1. C$_{10}$S$_{4}$Cl$_{4}$ [P-1, #2]: r2SCAN+D4 cell volume per atom 17.4 Å3/atom